Simulation summary

Task: estimate the scalar-relativistic r2SCAN result for the P + Pb system (two neutral atoms in free space) (different orbitals for different spins, lowest state found).
Answer: expectation value of S² (1.3 Å apart) 0.76, expectation value of S² (1.4 Å apart) 0.76, expectation value of S² (1.5 Å apart) 0.76, expectation value of S² (1.6 Å apart) 0.76, expectation value of S² (1.8 Å apart) 0.76 and expectation value of S² (2 Å apart) 0.76

Task: estimate the rev-vdW-DF2 result for Ti(NH2)Br2* on N/Ti-terminated TiN(100).
Answer: shortest bond from adsorbate Ti to surface N 1.95 Å, shortest bond from adsorbate Ti to surface Ti 2.86 Å, shortest bond from adsorbate Br to surface Ti 2.85 Å, shortest bond from adsorbate N to surface Ti 2.17 Å, Ti-Br bond length within the adsorbate 2.46 Å and Ti-N bond length within the adsorbate 2.01 Å